Simulation summary

With r2SCAN + T-matrix and Boltzmann transport, we obtain for a vacancy on P's site in zinc-blende GaP (F-43m) (charge +1, no free-carrier scattering, 1e20 defects/cm³) (remark: this method missed its lab check on dopants that give free carriers; the defect's scattering is probably a little low; a lower structure may have been missed; this charge state may not be the stable one; rough, as an atom is too loosely held to be harmonic) a mean defect-induced phonon scattering rate at 0.5 THz of 0.50 ns⁻¹, a mean defect-induced phonon scattering rate at 1 THz of 55 ns⁻¹, a mean defect-induced phonon scattering rate at 1.5 THz of 130 ns⁻¹, a mean defect-induced phonon scattering rate at 2 THz of 28 ns⁻¹ and a mean defect-induced phonon scattering rate at 3 THz of 63 ns⁻¹. With r2SCAN + T-matrix and Boltzmann transport, we obtain for C-site Te (Te_C) in 3C-silicon carbide (charge +2, no free-carrier scattering, 1e20 defects/cm³) (remark: this method missed its lab check on dopants that give free carriers; the defect's scattering is probably a little low) a mean defect-induced phonon scattering rate at 2 THz of 1.9 ns⁻¹, a mean defect-induced phonon scattering rate at 3 THz of 24 ns⁻¹, a mean defect-induced phonon scattering rate at 4 THz of 620 ns⁻¹, a mean defect-induced phonon scattering rate at 6 THz of 90 ns⁻¹, a mean defect-induced phonon scattering rate at 8 THz of 110 ns⁻¹ and a mean defect-induced phonon scattering rate at 12 THz of 120 ns⁻¹. Calculations on Sb on Ga's site in β-Ga2O3 (C2/m) (octahedral Ga site, neutral, 1e20 defects/cm³) with PBEsol (partly with r2SCAN force constants) + T-matrix and Boltzmann transport (remark: the same calculation in r2SCAN missed its lab check; the longest shear waves are probably too slow) yield a mean defect-induced phonon scattering rate at 1 THz of 1.7 ns⁻¹. Calculations on As-site C (C_As) in zinc-blende gallium arsenide (charge -1, no free-carrier scattering, 1e20 defects/cm³) with PBEsol (partly with r2SCAN force constants) + T-matrix and Boltzmann transport (remark: the same calculation in r2SCAN missed its lab check on dopants that give free carriers; the defect's scattering is probably a little low) yield a mean defect-induced phonon scattering rate at 0.5 THz of 0.016 ns⁻¹, a mean defect-induced phonon scattering rate at 1 THz of 0.34 ns⁻¹, a mean defect-induced phonon scattering rate at 1.5 THz of 3.4 ns⁻¹, a mean defect-induced phonon scattering rate at 2 THz of 22 ns⁻¹, a mean defect-induced phonon scattering rate at 3 THz of 77 ns⁻¹ and a mean defect-induced phonon scattering rate at 4 THz of 25 ns⁻¹.